Calculated properties

Calculations on amorphous Nb₂O₅ with one added Ni atom (charge 0, mean over cells' lowest sites) with HSE06 on r2SCAN geometries (remark: not checked against measurements; a learned potential made the glass; charge or spin leaves the guest in some cells; an electronic state is unsure) yield a solution energy relative to an isolated Ni atom of -2.45 eV.

With HSE06, we obtain for the (P_Ge + Oᵢ) complex in zinc-blende SiGe (an ordered alloy, charge 0, spin 1/2, about Cs symmetry, nucleus: Si with 4 Ge at 2.40 to 2.41 Å, 5.94 Å from the atom with the most spin, mean of 2 alike) (remark: this charge is never the stable one; probably depends on the cell's size; sensitive to the k-mesh; the isotropic part lacks core polarization) a ²⁹Si A-tensor principal component of least magnitude of -19.5 MHz, a median-magnitude eigenvalue of A(²⁹Si) of -20.6 MHz and a ²⁹Si HF tensor principal value Aii (largest in magnitude) of -22.8 MHz.